DFT results

Task: estimate the HSE result for Sc on Si's site next to Sc on Si's site in 4H-SiC [P63mc] (on the quasi-cubic site of Si and the quasi-cubic site of Si, net spin 0 μB at charge 0 and 1 μB at charge -1, in a metastable form at charge -1) (remark: the spin is unsure; may be a broken-symmetry spin state; such barriers missed their lab check, and real ones can be far lower).
Answer: Marcus-theory energy barrier to hole capture, initial charge -1 0.01 eV